Task: estimate the r2SCAN on r2SCAN+rVV10 geometries result for the adsorbed product of the step CoCp2 → Co(C5H5)* + C5H5* on pristine Mo(110) (areal coverage of 0.89 per square nanometer) (remark: the product may have lower forms).
Answer: adsorbate-modified work function 3.81 eV

Task: estimate the PBEsol ΔSCF on r2SCAN geometries result for a W atom (bonded to 3 O at 2.07 to 2.29 Å and 6 W at 2.71 to 3.31 Å; bonded to the added O; in the electrode's outer plane) at interstitial O (1.3 Å outside the electrode's outer plane) in a stack of W(110)/a-HfO2/W(110) stack with 6.2 extra O atoms per nm² (remark: atoms' shifts narrowly missed their lab check; one small model of the interface; the stack has a lower, rebuilt form; includes a wider rearrangement of the stack).
Answer: W 4f core-level shift (CLS) referenced to the same atom in the defect-free cell 0.46 eV, W 4f core-level shift in the initial-state approximation, with respect to the same atom in the absence of the defect 0.46 eV and contribution of final-state screening to the tungsten 4f XPS shift compared with the same atom without the defect 0.00 eV

Task: estimate the DFT-r2SCAN result for a Zn atom (bonded to 5 O; 3.73 Å from the defect) at an O vacancy (charge 0; the missing O was bonded to 2 In, 1 Ga and 1 Zn; nearest metals Ga at 1.5 Å, In at 2.1 Å, In at 2.6 Å, Zn at 2.9 Å and Zn at 3.0 Å) in a-In–Ga–Zn–O with cation ratio In:Ga:Zn = 3:2:1 (remark: not checked against measurements; a learned potential made the glass; with the core hole its sign may differ).
Answer: initial-state contribution to the Zn 1s binding energy shift from the average over Zn atoms in the defect-free film -0.03 eV and ΔE_B(Zn 1s, initial state) with respect to the same site in the defect-free cell 0.01 eV

Task: estimate the DFT-r2SCAN result for a Ga atom (bonded to 4 O; 3.78 Å from the defect) at an O vacancy with one H 2.3 Å away (charge -1; as H on metal; the missing O was bonded to 1 Ga and 3 Zn; the metals nearest to the vacant site are Zn at 1.3 Å, Ga at 1.5 Å, Zn at 2.0 Å, Zn at 2.4 Å and Zn at 3.5 Å) in amorphous Ga-Zn oxide (Ga:Zn = 1:5) (remark: such values missed their lab check; a learned potential made the glass; metals trap two of the electrons, and in HSE06 such forms are almost never as stable as charge +1; the sign means little, as η is near 1).
Answer: ⁷¹Ga quadrupolar coupling constant C_Q -13.6 MHz and EFG tensor asymmetry 0.92

Task: estimate the LAK with a full core hole on r2SCAN geometries result for an O atom (neighbours Ga at 1.84 Å (which has 4 O), Ga at 1.84 Å (4 O), In at 2.26 Å (6 O)) in amorphous oxide of In and Ga in the atomic ratio 1:5 (melt-quench model no. 3, without defects, 1 eV smearing, energy calibration from the experimental ZnO peak position) (remark: not checked against measurements; a learned potential made the glass).
Answer: cross section at the 1st of 2 maxima in the O K-edge NEXAFS spectrum 1.23 Mb and O K-edge absorption cross section at the 2nd of 2 peaks 0.92 Mb

Q: What does harmonic transition-state theory on optB88-vdW//rev-vdW-DF2 give for N2(ads) → 2 N(ads) on Rh(100) (remark: the same calculation in rev-vdW-DF2 missed its lab check on barriers)?
A: The log10 k_f(200 °C) in s⁻¹ is -1.0, the log10 k_f(300 °C) in s⁻¹ is 1.4, the log10 k_f(400 °C) in s⁻¹ is 3.2, the log10 of the site-normalized backward rate constant in s⁻¹ at unit coverages, 300 °C is -2.6 and the base-10 logarithm of the reactive sticking coefficient at 300 °C is -9.8.

Task: estimate the DFT-r2SCAN result for Y_i in amorphous TaC (largest interstitial voids as initial sites, relaxed, arithmetic mean over sites) (remark: this method missed its lab check; a learned potential made the glass; an estimate, as the glass settled further at some sites; the glass settled further at some sites; other atoms move most in some hops; single hops understate the barrier to diffusion).
Answer: saddle-point solution energy of the lowest-barrier hop vs. bulk Y 1.53 eV

Task: estimate the transition-state theory on r2SCAN+rVV10 result for the etch step (*N)2(*NH)SiF + HF(g) + H2O(g) → (*N)2SiF2···*NH2 + H2O(g) (HF adding across the Si-N back bond (to *NH), with H2O as the proton's relay; biaxially strained by -4%) on NH2/NH-terminated β-Si3N4(0001) (6.0 NH2/nm², 6.0 NH/nm²) (periodic slab with a lateral area of 1.38 nm²) (remark: this method missed its lab check on barriers; other bonds change too; the products lie above the transition state).
Answer: log10 of the rate constant in s⁻¹ for reaction from the adsorbed state at 25 °C -12.8, log10 of the rate constant in s⁻¹ for reaction from the adsorbed state at 250 °C -2.1 and log10 of the rate constant in s⁻¹ for reaction from the adsorbed state at 600 °C 3.6

Task: estimate the r2SCAN+rVV10 result for a 6-layer stack of WSe2 in AbA CaC AbA BcB CaC AbA stacking (sites lettered from the bottom, anions in capitals).
Answer: lattice constant (fixed at the monolayer value) 3.303 Å, electrostatic potential step Δφ across the slab (vacuum above minus below) -146.6 mV and vertical 2D polarization (up is positive) -1.298 pC/m

Task: estimate the r2SCAN+rVV10 result for a surface Si atom (bonded to Si and 2 Ge, and to C of the adsorbate; 2.0 Å below the adsorbate-free surface's top heavy atom) beside reacted AlMe2Cl (split into CH3AlCl2 (with Cl from the slab, on Cl) and CH3 (on Si)) on chlorine-passivated Si0.5Ge0.5(100)-2×1 surface (one Cl on each dimer atom) (areal coverage of 0.82 per square nanometer) (remark: one random arrangement of the alloy; other products may be lower).
Answer: length of the Si–Si bond 2.37 Å, minimum Si–Ge bond length 2.41 Å, maximum Si–Ge bond length 2.45 Å and Si–C bond length to the adsorbate 1.86 Å

Task: estimate the DFT-r2SCAN result for interstitial Br in OsAl in Pm-3m (most stable site, Br next to 2 Al and 4 Os, Br taken from Br2 gas) (remark: not checked against measurements; the small cell strains the interstitial, raising its energy).
Answer: solution energy E_sol excluding zero-point energy 8.31 eV and solution energy E_sol including zero-point energy 8.35 eV

Task: estimate the r2SCAN+rVV10 in VASP result for HNEt2 adsorbed on Ir(111), with a quarter layer of O in fcc hollows (2×2) (coverage 0.98 per nm², intact) (remark: not checked against measurements).
Answer: adsorption energy E_ads (negative = exothermic) -1.81 eV

Task: estimate the rev-vdW-DF2 result for HfSSe on SnS2 with the Se plane at the interface (Se-Hf-S upward), midway between AbC AbC and AbC BcA stacking (site letters run upward, cations lowercase and anions uppercase, layers constrained to equal in-plane lattice constants) (remark: not checked against measurements).
Answer: electrostatic potential step Δφ across the slab (vacuum above minus below) 70.5 mV

Task: estimate the HSE06 + transition-state theory with r2SCAN prefactors result for hydrogen interstitial in a-SnO2 (number of atoms: 156, sample index: 3) (remark: a learned potential made the glass; the activation energy is too high, to judge by measurements on In-Ga-Zn oxides).
Answer: defect diffusivity at 100 °C in charge state +1, as log10(D in cm²/s) -17.4, defect diffusivity at 200 °C in charge state +1, as log10(D in cm²/s) -14.3, defect diffusivity at 300 °C in charge state +1, as log10(D in cm²/s) -12.2 and defect diffusivity at 400 °C in charge state +1, as log10(D in cm²/s) -10.8

Task: estimate the DFT-r2SCAN result for S on P's site next to interstitial H in zinc-blende InP in F-43m (charge 0, C3v symmetry, local vibrational mode: the 3rd highest of 4 found about its light atoms, 2-fold degenerate, in a phonon gap) (remark: its lab check passed, but had no case like this; the structure may be metastable in r2SCAN).
Answer: harmonic isotope shift for ³²S → ³⁴S at the S atom of the defect -6.3 1/cm

Task: estimate the DFT-r2SCAN result for an added Ti atom (bonded to 4 O at 1.85 to 2.02 Å and 1 N at 2.05 Å; 2.1 Å into the amorphous SiO2 from the electrode's outer plane) at Ti on Si's site (2.1 Å into the amorphous SiO2 from the electrode's outer plane) in a stack of amorphous SiO2 sandwiched between TiN(001) electrodes with 1.7 additional O atoms/nm² (remark: one small model of the interface).
Answer: Ti Bader charge (ground state) 2.10 e and change in the atom's electron count on creating its core hole, for bands within about 1 eV of the Fermi level 1.25

Task: estimate the DFT-HSE06 result for an O vacancy complexed with NH near the a-Al2O3/β-Ga2O3(-201) heterointerface (at a depth of 1.1 Å in amorphous Al2O3 from interface 1) (remark: one site in one model; a metastable level; the passivant doesn't stay bonded at the defect; includes a wider rearrangement of the stack; its depth differs with its charge; this method missed its lab check).
Answer: (+5/+4) charge-state transition level above the valence-band edge of β-Ga2O3 1.02 eV and (+3/+2) charge-state transition level above the valence-band edge of β-Ga2O3 1.94 eV

Q: What does r2SCAN+rVV10 give for the band of the C-O stretch of O bonded to C and Ru (the lower in wavenumber of 2 such; one mode per cell) at the reacting site before the step W(CO)5* → W(CO)4* + CO* (earlier: W(CO)6 dissociates at its bond to CO) on bare Ru(0001) surface (lateral cell size 1.0 nm²) (remark: such values missed their lab check in r2SCAN+rVV10)?
A: The wave number (harmonic) is 1518 1/cm.

Task: estimate the TASK on r2SCAN geometries result for R3m-phase InGaZnO4 doped on the In site at Te/(Te + In) = 11.1 at.% (1.4×10²¹ Te atoms/cm³) (ordered uncharged dopants of point symmetry m, crystal with separate gallium and zinc layers, r2SCAN-optimized lattice of the undoped material, spin-orbit effects ignored) (remark: not checked against measurements; another form is close in energy, and other methods may prefer it).
Answer: mean energy of the Te p level in the conduction band relative to the VBM 5.55 eV, bottom of the Te p level in the conduction band (above the valence band edge) 4.73 eV, upper edge of the Te p band in the conduction band, relative to the VBM 6.37 eV, filling of the Te p level in the conduction band 0.0 % and share on Te of the Te p level in the conduction band 34 %

Q: What does RPBE//r2SCAN+rVV10 give for the reaction O-Sn(NMe2)3* + H2O → O-Sn(NMe2)2(OH)* + HNMe2 (co-reactant's ligand exchange; following O-H* + Sn(NMe2)4 → O-Sn(NMe2)3* + HNMe2; the grafted Sn is bonded to one O and one OH of the surface) on hydroxylated (010) surface of β-Ga2O3 with terminal and bridging OH densities of 5.8 and 5.8 nm⁻², respectively (1.37 nm² slab cell) (remark: not checked against measurements; the reference surface relaxed to a lower form)?
A: The ΔE_ads before reaction (negative if bound) is -0.28 eV, the overall reaction energy, from separated reactants to separated products is -0.97 eV, the reaction energy from separated reactants to separated products, best site found is -1.38 eV and the pre-desorption reaction energy, from separated reactants to adsorbed products is 0.29 eV.

Q: What does PBE0-D3(BJ)//ωB97X-D3(BJ) give for the complex of Pt(CH3)2(CO)2 with Al(CH3)2Cl formed when Pt(CH3)Cl(CO)2 and Al(CH3)3 exchange ligands in the gas phase (in the singlet electronic state) (remark: not checked against measurements)?
A: The ΔH_298 with respect to the isolated reactants is -120.1 kJ/mol.

Task: estimate the DFT-r2SCAN result for IrO2 in #136 (rutile-type, (010)[001] shear, all other stress components relaxed) (remark: run without spin, though a magnetic state lies lower at the highest stress).
Answer: strain normal to the shear plane at 21% shear strain 1.7 %, strain normal to the shear plane at 24.5% shear strain 2.4 %, strain normal to the shear plane at 28% shear strain 2.4 %, strain normal to the shear plane at 31.5% shear strain 2.7 %, strain normal to the shear plane at 35% shear strain 2.8 % and strain normal to the shear plane at 38.5% shear strain 3.1 %

Task: estimate the HISS result for an O2 molecule at an interstitial site in amorphous InGaZnO with an In:Ga:Zn ratio of 1:1:2 (at a site beside a void where it rests at charge 0 as a triplet O2 molecule, with O bonded to Zn at 2.38 Å, Zn at 2.41 Å, and O bonded to no metal, Fermi level at the conduction band minimum, against O2 gas) (remark: a learned potential made the glass; not checked against measurements, and a related check on crystals missed; without dispersion; one site in one model).
Answer: E_f (q = 0) 1.70 eV, E_f (q = -1) 0.56 eV and E_f (q = -2) -0.57 eV

Q: What does LAK on r2SCAN geometries give for an In atom (bonded to 6 O at 2.10 to 2.42 Å) in amorphous oxide of In and Zn in the atomic ratio 5:1 (defect-free quenched configuration #5) (remark: such values missed their lab check, which had only other elements; a learned potential made the glass; the sign means little, as η is near 1)?
A: The ¹¹⁵In NMR quadrupolar coupling parameter C_Q is 173 MHz.